At the r²SCAN+rVV10 level, the band of the Si-P stretch of PH2 bonded to Si (mixed with the motion of the slab's own bonds; one mode per cell) at the reacting site after the step PH3(g) → PH2* + H* (at the two atoms of one dimer (bare Si and bare Si)) on clean 2×1-reconstructed Si(001) surface (lateral cell size 2.4 nm²) (remark: the product may have lower forms) shows an ω_harm of 465 cm⁻¹.
According to DFT-PBEsol, the band of the Al-O stretch of OH bonded to Al (the highest in wavenumber of 3 such; one mode per cell) on amorphous Al2O3 surface with 7.2 OH groups per nm² (lateral cell size 1.1 nm²) (remark: such values missed their lab check in r2SCAN+rVV10; one small patch, and a learned potential made the glass) has an ω_harm of 799 cm⁻¹.
According to r²SCAN+rVV10, the band of the O-H stretch of OH bonded to Si (2 modes per cell) at the reacting site before the step O-H* + SiMe2(NMe2)2 → O-SiMe2(NMe2)* + HNMe2 on alpha-cristobalite SiO2 (101) surface carrying 4.9 × 10¹⁴ single silanols/cm² (lateral cell size 1.6 nm²) (remark: such values missed their lab check in r2SCAN+rVV10) has a harmonic vibrational frequency (intensity-weighted average) of 3773 cm⁻¹, a ν_anh (Morse estimate) of 3582 cm⁻¹ and a harmonic wavenumber with deuterium substituted for hydrogen of 2748 cm⁻¹.
At the rev-vdW-DF2 level, the band of the O-H stretch of OH bonded to Ga (one mode per cell) at the reacting site after the step H2O(g) → OH* + H* (at an adatom and the nearest rest atom (bare Ga and bare Ga)) on clean GaN(0001)-2×2 with Ga adatoms (1.0 nm² cell) (remark: the product may have lower forms) shows an ω_harm of 3627 cm⁻¹.